Calculated properties

Crystal	System	Method	Remark	Oxygen-17 quadrupolar coupling C_Q [MHz]
amorphous 1:1:4 indium-gallium-zinc oxide	O atom (bonded to 1 In and 3 Zn; to 1 In and 2 Zn without the defect; 2.58 Å from the defect) at interstitial H (charge -1; as H on metal; nearest metals Zn at 1.6 Å, Zn at 1.7 Å, In at 2.9 Å, In at 2.9 Å and Zn at 3.0 Å)	LAK on r2SCAN geometries	such values missed their lab check; a learned potential made the glass; usually not the lowest form at this charge	2.37